{"compound": "Cu2Si", "space_group": "Cmmm", "method": "r2SCAN", "L*": 83, "color coordinate a*": 1, "CIELAB b* (+ yellow, − blue)": 6, "C*": 7}
{"compound": "cesium-intercalated graphite (CsC8)", "space_group": "P6_222", "method": "r2SCAN", "L*": 65, "color coordinate a*": 13, "CIELAB b* (+ yellow, − blue)": 69, "C*": 71}